First-principles data

formula, system, theory, remark, result
solution reaction NH₃ + Ti(OH)₃(OTi(OH)₃) → Ti(OH)₃(NH₂) + Ti(OH)₄ (solvent: water), "undissociated molecules at 1 mol/L in pure water, no explicit solvent", r2SCAN-D4/SMD//B3LYP-D4, checked against only a few measurements, ΔG_rxn at 25 °C 32.3 kJ mol⁻¹
the aqueous reaction HOCl + Ge(OH)2(GeH3)2 → HCl + Ge(OH)2(GeH3)(OGeH3), "undissociated molecules at 1 mol/L in pure water, no explicit solvent", PBE0-D3(BJ)/SMD//B3LYP-D4, checked against only a few measurements, ΔG_rxn at 25 °C -278.7 kJ mol⁻¹
reaction of HF with Si(OH)₃(NH₂) in water to give NH₃ and SiF(OH)₃, "undissociated molecules at 1 mol/L in pure water, no explicit solvent", ωB97M-V/SMD//B3LYP-D4, checked against only a few measurements; the continuum hydrates HF too weakly, ΔG_rxn at 25 °C -78.5 kJ mol⁻¹; ΔE_elec of reaction -76.3 kJ mol⁻¹
reaction of HF with GeHF(GeH₃)₂ in water to give GeF₂(GeH₃)₂ and H₂, "undissociated molecules at 1 mol/L in pure water, no explicit solvent", LC-ωPBE-D3(BJ)/SMD//B3LYP-D4, checked against only a few measurements; the continuum hydrates HF too weakly, ΔG_rxn at 25 °C -40.5 kJ mol⁻¹
solution reaction NH₂OH + Si(OH)₃(OAl(OH)₂(H₂O)) → Al(OH)₂(ONH₂)(H₂O) + Si(OH)₄ (solvent: water), "undissociated molecules at 1 mol/L in pure water, no explicit solvent", ωB97M-V/SMD//B3LYP-D4, checked against only a few measurements, ΔG_rxn at 25 °C -6.5 kJ mol⁻¹; ΔE_elec of reaction -3.4 kJ mol⁻¹
reaction of H₃PO₄ with B(OH)₂(NHSiH₃) in aqueous solution to form SiH₃(NH₂) and P(O)(OH)₂(OB(OH)₂), "undissociated molecules at 1 mol/L in pure water, no explicit solvent", LC-ωPBE-D3(BJ)/SMD//B3LYP-D4, checked against only a few measurements, ΔG_rxn at 25 °C -6.3 kJ mol⁻¹
reaction of H₂O₂ with SiH(SiH₃)₂(OSiH₃) in water to give H₂O and SiH(SiH₃)(OSiH₃)₂, "undissociated molecules at 1 mol/L in pure water, no explicit solvent", ωB97M-V/SMD//B3LYP-D4, checked against only a few measurements, ΔG_rxn at 25 °C -528.1 kJ mol⁻¹; ΔE_elec of reaction -543.8 kJ mol⁻¹
reaction between H₃PO₄ and SiH(OH)₂(OSiH₃) in aqueous solution giving P(O)(OH)₂(OSiH(OH)₂) and SiH₃(OH), "undissociated molecules at 1 mol/L in pure water, no explicit solvent", PBE0-D3(BJ)/SMD//B3LYP-D4, checked against only a few measurements, ΔG_rxn at 25 °C 11.8 kJ mol⁻¹
reaction of SiH₂F(GeH₃) with H₂O₂ in water to give SiH₂F(OGeH₃) and H₂O, "undissociated molecules at 1 mol/L in pure water, no explicit solvent", PBE0-D3(BJ)/SMD//B3LYP-D4, checked against only a few measurements, ΔG_rxn at 25 °C -443.7 kJ mol⁻¹
reaction of Si(NH₂)₃(NHBH₂) with HF in water to give BH₂(NH₂) and SiF(NH₂)₃, "undissociated molecules at 1 mol/L in pure water, no explicit solvent", LC-ωPBE-D3(BJ)/SMD//B3LYP-D4, "ωB97M-V favors borates' fluorination far too much, to judge by measurements; the continuum hydrates HF too weakly", ΔG_rxn at 25 °C -101.6 kJ mol⁻¹
the aqueous reaction HCl + GeF(OH)2(OSiH3) → SiH3(OH) + GeFCl(OH)2, "undissociated molecules at 1 mol/L in pure water, no explicit solvent", LC-ωPBE-D3(BJ)/SMD//B3LYP-D4, checked against only a few measurements, ΔG_rxn at 25 °C -21.4 kJ mol⁻¹
reaction of HF with GeH(OH)(GeH₃)₂ in water to give H₂ and GeF(OH)(GeH₃)₂, "undissociated molecules at 1 mol/L in pure water, no explicit solvent", ωB97M-V/C-PCM//B3LYP-D4, checked against only a few measurements, ΔG_rxn at 25 °C -50.6 kJ mol⁻¹
the aqueous reaction H2O + Ge(OH)3(OGeF2(OH)) → GeF2(OH)2 + Ge(OH)4, "undissociated molecules at 1 mol/L in pure water, no explicit solvent", LC-ωPBE-D3(BJ)/SMD//B3LYP-D4, checked against only a few measurements, ΔG_rxn at 25 °C -7.5 kJ mol⁻¹
reaction of H₂O with SiH(OH)₂(OSiH₃) in water to give SiH₃(OH) and SiH(OH)₃, "undissociated molecules at 1 mol/L in pure water, no explicit solvent", LC-ωPBE-D3(BJ)/SMD//B3LYP-D4, checked against only a few measurements, ΔG_rxn at 25 °C 5.9 kJ mol⁻¹
reaction of H₂O₂ with GaCl₂(PH₂)(H₂O) in water to give H₂O and GaCl₂(OPH₂)(H₂O), "undissociated molecules at 1 mol/L in pure water, no explicit solvent", ωB97M-V/C-PCM//B3LYP-D4, checked against only a few measurements, ΔG_rxn at 25 °C -324.9 kJ mol⁻¹
the aqueous reaction H2O2 + W(O)2(OH)(OW(O)2(OH)) → W(O)2(OH)2 + W(O)2(OH)(OOH), "undissociated molecules at 1 mol/L in pure water, no explicit solvent", r2SCAN-D4/SMD//B3LYP-D4, checked against only a few measurements, ΔG_rxn at 25 °C 9.4 kJ mol⁻¹
reaction of HF with SiH(GeH₃)(SiH₃)₂ in water to give SiHF(GeH₃)(SiH₃) and SiH₄, "undissociated molecules at 1 mol/L in pure water, no explicit solvent", DLPNO-CCSD(T)/CBS//B3LYP-D4 plus ωB97M-V/SMD solvation, checked against only a few measurements; the continuum hydrates HF too weakly, ΔG_rxn at 25 °C -86.5 kJ mol⁻¹
solution reaction H₂O + Sn(OH)₃(OGa(OH)₂(H₂O)) → Ga(OH)₃(H₂O) + Sn(OH)₄ (solvent: water), "undissociated molecules at 1 mol/L in pure water, no explicit solvent", ωB97M-V/C-PCM//B3LYP-D4, checked against only a few measurements, ΔG_rxn at 25 °C 2.8 kJ mol⁻¹
"H₂O₂ + Zn(OH)(OSn(OH)₃)(H₂O)₂ = Sn(OH)₃(OOH) + Zn(OH)₂(H₂O)₂ (aqueous, left to right)", "undissociated molecules at 1 mol/L in pure water, no explicit solvent", r2SCAN-D4/SMD//B3LYP-D4, checked against only a few measurements, ΔG_rxn at 25 °C 19.7 kJ mol⁻¹
reaction of NH₂OH with Si(OH)(NH₂)₂(NHSiH₃) in water to give Si(OH)(NH₂)₂(ONH₂) and SiH₃(NH₂), "undissociated molecules at 1 mol/L in pure water, no explicit solvent", ωB97M-V/C-PCM//B3LYP-D4, checked against only a few measurements, ΔG_rxn at 25 °C -26.3 kJ mol⁻¹
the aqueous reaction SiF2(NH2)(NHSiH3) + H3PO4 → SiH3(NH2) + SiF2(NH2)(OP(O)(OH)2), "undissociated molecules at 1 mol/L in pure water, no explicit solvent", ωB97M-V/SMD//B3LYP-D4, checked against only a few measurements, ΔG_rxn at 25 °C -19.2 kJ mol⁻¹; ΔE_elec of reaction -19.4 kJ mol⁻¹
solution reaction HCl + Ge(OH)₃(NHGe(OH)₃) → Ge(OH)₃(NH₂) + GeCl(OH)₃ (solvent: water), "undissociated molecules at 1 mol/L in pure water, no explicit solvent", ωB97M-V/C-PCM//B3LYP-D4, checked against only a few measurements, ΔG_rxn at 25 °C -44.9 kJ mol⁻¹
reaction of HCl with Ge(OH)₃(SGeH₃) in water to give GeCl(OH)₃ and SH(GeH₃), "undissociated molecules at 1 mol/L in pure water, no explicit solvent", PBE0-D3(BJ)/SMD//B3LYP-D4, checked against only a few measurements, ΔG_rxn at 25 °C -22.6 kJ mol⁻¹
reaction of CH₃C(O)OOH with GeH(OH)(GeH₃)₂ in water to give CH₃COOH and Ge(OH)₂(GeH₃)₂, "undissociated molecules at 1 mol/L in pure water, no explicit solvent", ωB97M-V/C-PCM//B3LYP-D4, checked against only a few measurements, ΔG_rxn at 25 °C -369.7 kJ mol⁻¹
reaction of SiF₃(NH₂) with H₂O in water to give NH₃ and SiF₃(OH), "undissociated molecules at 1 mol/L in pure water, no explicit solvent", PBE0-D3(BJ)/SMD//B3LYP-D4, checked against only a few measurements, ΔG_rxn at 25 °C -29.2 kJ mol⁻¹
reaction of Si(CH₃)(NH₂)₂(NHSiH₃) with H₂O in water to give Si(OH)(CH₃)(NH₂)₂ and SiH₃(NH₂), "undissociated molecules at 1 mol/L in pure water, no explicit solvent", ωB97M-V/C-PCM//B3LYP-D4, checked against only a few measurements, ΔG_rxn at 25 °C -45.2 kJ mol⁻¹
reaction of H₂O₂ with Zr(OH)₃(NHZrF₃) in water to give ZrF₃(OOH) and Zr(OH)₃(NH₂), "undissociated molecules at 1 mol/L in pure water, no explicit solvent", LC-ωPBE-D3(BJ)/SMD//B3LYP-D4, checked against only a few measurements, ΔG_rxn at 25 °C -65.0 kJ mol⁻¹
reaction Si(NH₂)₃(N(SiH₃)₂) + H₂O → Si(OH)(NH₂)₃ + SiH₃(NHSiH₃) in aqueous solution, "undissociated molecules at 1 mol/L in pure water, no explicit solvent", DLPNO-CCSD(T)/CBS//B3LYP-D4 plus ωB97M-V/SMD solvation, checked against only a few measurements, ΔG_rxn at 25 °C -39.8 kJ mol⁻¹
the aqueous reaction Si(NH2)3(NHSi(NH2)3) + H3PO4 → Si(NH2)4 + Si(NH2)3(OP(O)(OH)2), "undissociated molecules at 1 mol/L in pure water, no explicit solvent", r2SCAN-D4/SMD//B3LYP-D4, checked against only a few measurements, ΔG_rxn at 25 °C -83.8 kJ mol⁻¹
the aqueous reaction H2O2 + GeH(OH)(GeH3)2 → H2O + GeH(OH)(GeH3)(OGeH3), "undissociated molecules at 1 mol/L in pure water, no explicit solvent", LC-ωPBE-D3(BJ)/SMD//B3LYP-D4, checked against only a few measurements, ΔG_rxn at 25 °C -366.3 kJ mol⁻¹
reaction of H₃PO₄ with GeF₃(OSiH₃) in water to give P(O)(OH)₂(OGeF₃) and SiH₃(OH), "undissociated molecules at 1 mol/L in pure water, no explicit solvent", ωB97M-V/SMD//B3LYP-D4, checked against only a few measurements, ΔG_rxn at 25 °C 19.2 kJ mol⁻¹; ΔE_elec of reaction 16.3 kJ mol⁻¹
"H₂O + In(OH)₂(OInF(OH)(H₂O))(H₂O) = InF(OH)₂(H₂O) + In(OH)₃(H₂O) (aqueous, left to right)", "undissociated molecules at 1 mol/L in pure water, no explicit solvent", LC-ωPBE-D3(BJ)/SMD//B3LYP-D4, checked against only a few measurements, ΔG_rxn at 25 °C 35.9 kJ mol⁻¹